DFT results

formula; space group; system; method; remark; result
ZrZn2In; P4/mmm, No. 123; -; GGA-PBEsol; -; atomic volume 17.7 A^3/atom
tetragonal ZrO2; -; (001) in-plane biaxial strain of +1%; rigid-ion Morse (force field); doubtful; "strain-induced change in total energy 5.032 meV per atom; direction-averaged in-plane stress σ_ip (positive for tension) 7.196 GPa"
Pb3Zr2O7; I4/mmm; at 3 GPa; mBJ; -; electron band mass 0.49 m0
IrPt; R-3m; -; GGA-PBEsol; -; enthalpy of formation 0.08 eV/atom
TaWO4; I4_1md, No. 109; -; GGA-PBEsol; -; "calculated density 10.41 g/cm³; nearest-neighbor distance averaged over all atoms 1.990 Å; lattice parameter along the a axis 6.936 Å; lattice constant c 5.688 Å; average W-site bond length (6 nearest neighbors) 2.012 Å"
SrPb2Zr2Nb2O12; R-3m, No. 166; same cell size and shape as Ba2SrZr2Nb2O12; GGA-PBEsol; -; "nearest-neighbor distance averaged over all atoms 2.138 Å; average Pb-site bond length (12 nearest neighbors) 2.888 Å"
Nb2CrN3; Immm; -; GGA-PBE; -; atomic volume 10.2 A^3/atom
Sn6As3I2Cl; C2/m, No. 12; -; GGA-PBE; -; electronic density of states near the Fermi level (within about 0.4 eV) 0.145 states/eV per atom
InGa2B2P5; I-4m2; -; LAK; -; atomic volume 18.0 A^3/atom
ordered Sn0.5Ge0.5TiO4; P3, No. 143; P = 3 GPa; GGA-PBEsol; -; electron band mass 1.48 m0
MgAu2; Fd-3m, No. 227; -; GGA-PBEsol; -; enthalpy of formation -0.33 eV/atom
AsP2; C2/m, No. 12; -; PBE+D3(BJ); -; "electronic density of states near the Fermi level (within about 0.4 eV) 0.358 states/eV per atom; ΔE (vs. P21/m phase) -71.98 meV per atom"